Computed values

Task: estimate the SevenNet-l3i5 (machine-learned potential) result for rhombohedral Sn₂Pb₃Se₂Te₃ (space group No. 160) (remark: without LO-TO splitting).
Answer: maximum zone-center phonon frequency (no LO-TO splitting) 141 1/cm

Q: What does DFT (LDA) give for rhombohedral CdIn₂SiO₆ (space group No. 146) (+0.75% (0001) biaxial strain)?
A: The calculated direct band gap is 1.530 eV.

Task: estimate the r²SCAN+SOC result for tetragonal HfFeNiSi₂ (space group No. 119).
Answer: V/N 13.3 Å^3/atom

Q: What does DFT-HSE06 give for SrPtP2 (space group P2/m) (on the lattice of SrPtAs2)?
A: The calculated E_gap is 0.00 eV.

Task: estimate the optB86b-vdW result for NbZr5C6 (space group P-3m1).
Answer: electronic density of states near the Fermi level (within about 0.4 eV) 0.228 states/eV per atom

Q: What does DFT (LDA) give for monoclinic NaY₂AgSe₄ (space group No. 10) (remark: doubtful)?
A: The CBM effective mass is 0.56 m_e.

Task: estimate the TASK result for TiRuAl2 (space group F-43m).
Answer: CBM effective mass 0.48 m_e

Q: What does PET-MAD-S 1.6+D3(BJ) (machine-learned potential) give for rhombohedral Y₂CBr₂ (space group No. 166) (+3.6% shear deformation between [112̄0] and [0001])?
A: The softest optical mode frequency at q = 0 (negative if unstable) is 79.08 1/cm.